We ran r²SCAN+rVV10 on Ba2WS5 (Pnma) and found that its E_form is -1.56 eV per atom.

We ran r2SCAN on Zn3GeO5 (P-1, No. 2) and found that its net magnetic moment μ is 0.00 μB/atom.

When Mg6IrO8 (Fm-3m, No. 225) is calculated with r2SCAN, the E_form is -2.51 eV per atom.

We ran r2SCAN on VCu2Zn (P4/nmm, No. 129) and found that its E_form is -0.05 eV per atom.